Simulation summary

PET-MAD-S 1.6 (machine-learned potential) predicts that Cu2SnTe3 (Imm2) (-1.6% biaxial strain in the (001) plane) has a lowest optical phonon at the zone centre (negative if imaginary) of 46.82 cm⁻¹.
rVV10 gives GeVTe3 (R-3) (on the lattice of GeCrTe3) a lowest optical phonon at the zone centre (negative if imaginary) of -140.5 cm⁻¹.